Simulation summary

[ωB97X-D3(BJ)] gaseous Al(OiPr)3⁻, doublet, anion of: triisopropoxoaluminium: shortest center-to-ligand Al-O distance = 1.765 angstrom, longest Al–O distance from the central atom to a ligand = 1.772 angstrom, minimum O-Al-O angle = 106 deg, largest O–Al–O bond angle = 113 deg
[ωB97X-D3(BJ)] gaseous AlO(OH)⁻, doublet, anion of: hydroxooxoaluminium: shortest center-to-ligand Al-O distance = 1.642 angstrom, longest Al–O distance from the central atom to a ligand = 1.770 angstrom, θ_O-Al-O = 128 deg